Computed values

Calculations on InAlN2 in P3m1 with DFT (PBE) yield an elastic Debye temperature of 516.5 K.